At the GGA-PBEsol level, Al-substituted N site in an a-HfO₂ layer stack contacted by TiN(001) electrodes (2.6 Å from the electrode's outer plane at interface 1, at a site bonded to 5 Ti, 8.6×10¹³ per cm²) (remark: one site in one model; the defect moves or rebonds away from this site) shows a Bader charge of the Al atom of 2.44 e.
At the r2SCAN+rVV10 level, a top Al atom (originally bonded to 3 N and 3 F) carrying 1 hfac (the surface has 1 F fewer) on AlN(0001), with three F for every four top Al atoms (1.33 nm² cell) (remark: the polar slab has an unscreened field) shows a Bader charge of the Al atom of 2.53 e, a total Bader charge of the ligands of -0.87 e, an outward displacement of the Al atom of -0.20 Å, a length of the Al atom's shortest bond to the surface of 1.87 Å and a number of the Al atom's remaining bonds to the surface of 3.
At the r2SCAN+rVV10 level, a top Al atom (originally bonded to 3 O and 3 F) carrying 1 OCH3 (the surface has 1 F fewer) on fluorine-passivated α-Al₂O₃(0001) with 15.3 fluorine atoms per nm² (1.37 nm² cell) shows a Bader charge of the Al atom of 2.61 e, a total Bader charge of the ligands of -0.84 e, an outward displacement of the Al atom of 0.01 Å, a length of the Al atom's shortest bond to the surface of 1.77 Å and a number of the Al atom's remaining bonds to the surface of 5.
At the r2SCAN+rVV10 level, the added Al atom (originally bonded to 5 F) carrying 1 CO on α-AlF₃ (011̄2) surface with one additional AlF₃ unit on it (1.92 nm² cell) (remark: a state may be metastable) shows a Bader charge of the Al atom of 2.62 e, a total Bader charge of the ligands of 0.02 e, an outward displacement of the Al atom of 0.54 Å, a length of the Al atom's shortest bond to the surface of 1.79 Å and a number of the Al atom's remaining bonds to the surface of 2.
According to HSE, Al on Ta's site in a stack of amorphous HfO2 between TaN(001) electrodes (in the electrode's outer plane at interface 1, at a site bonded to 5 N + 1 O, 8.0×10¹³ per cm²) (remark: one site in one model) has a Bader charge of the Al atom of 2.49 e.
At the HSE level, Al_Ta in the TaN(001)/a-Al₂O₃/TaN(001) stack with 4.8 excess O per nm² (in the electrode's outer plane at interface 1, at a site bonded to 5 N + 1 O, 8.0×10¹³ per cm²) (remark: one site in one model) shows a Bader charge of the Al atom of 2.50 e.
At the r²SCAN level, Al_{Ti} in tetragonal BaTiO₃ (remark: the perfect host is probably unstable at 0 K) shows a Bader charge of the Al atom (defect charge +1) of 2.59 e and a Bader charge of the Al atom (defect charge -1) of 2.58 e.
According to r2SCAN+rVV10, Al_{Mo} in 3R-MoS₂ [R3m] has a Bader charge of the Al atom (defect charge -2) of 2.38 e and a Bader charge of the Al atom (defect charge -3) of 2.39 e.
At the r²SCAN level, Al on B's site in zinc-blende BP [F-43m] shows a Bader charge of the Al atom (defect charge 0) of 2.28 e.
According to LAK, the Al-for-W substitution in a metal-insulator-metal structure (W(110) electrodes, amorphous HfO₂, 6.2 excess O per nm²) (in the electrode's outer plane at interface 1, at a site bonded to 2 O + 6 W, 8.8×10¹³ per cm²) (remark: one site in one model) has a Bader charge of the Al atom of 1.90 e.
According to LAK, N-site Al in TiN(111)/o-phase Hf₀.₅Zr₀.₅O₂/TiN(111) (in the electrode's outer plane at interface 1, at a site bonded to 6 Ti, 6.3×10¹³ per cm²) (remark: one site in one model; the defect moves or rebonds away from this site; includes another atom's leaving its site) has a Bader charge of the Al atom of 0.36 e.
According to r²SCAN, Al_{Sc} in bixbyite Sc₂O₃ (on the 8a site with 6 O neighbours at a mean 2.12 Å) has a Bader charge of the Al atom (defect charge 0) of 2.59 e.
According to HSE, Al on W's site in a stack of orthorhombic Hf0.5Zr0.5O2 between W(001) electrodes with 6.0 more O per nm² (in the electrode's outer plane at interface 1, at a site bonded to 2 O + 6 W, 7.5×10¹³ per cm²) (remark: one site in one model) has a Bader charge of the Al atom of 2.19 e.